Computed values

A neutral Na-on-Rb antisite in RbNaH2O2 in Pm (48-atom cell) was studied in DFT (PBE), where its avg. 1NN radial relaxation around the defect (+ outward, − inward) equals -0.188 angstrom and its displacement d_max of the most displaced host atom equals 1.070 angstrom.
A neutral Ti vacancy in tetragonal PbTiO3 in P4mm (30-atom cell) was studied in DFT (PBEsol) (remark: doubtful), where its avg. 1NN radial relaxation around the defect (+ outward, − inward) equals 0.328 angstrom and its displacement d_max of the most displaced host atom equals 1.278 angstrom.